{"compound": "Si in place of Hf at the 180° domain wall on (010) in polar orthorhombic (Pca21) Hf0.5Zr0.5O2", "system": "with the tetragonal pattern reversed and the polar layers in register, which is locally Pbca, cations ordered in planes that alternate along c, at +1% biaxial strain across the polar axis, charge 0, defect at (0, 0, 0) of the non-polar parent's cell, one defect per 53 Å² of wall, wall moving with oxygen crossing the cation plane", "method": "LDA on r2SCAN+rVV10 geometries", "remark": "not checked against measurements", "Eb of the pristine domain wall (same wall area) [eV]": 0.783}
{"compound": "Mg in place of Al paired with a vacancy of N at the 180° domain wall on (11-20) in wurtzite AlN", "system": "the armchair inversion boundary, charge +2, defect at (0.333, 0.667, 0) and (-0.333, 0.333, 0) of the non-polar parent's cell, one defect per 107 Å² of wall, wall moving held flat", "method": "LDA on r2SCAN+rVV10 geometries", "remark": "not checked against measurements", "Eb of the pristine domain wall (same wall area) [eV]": 1.946}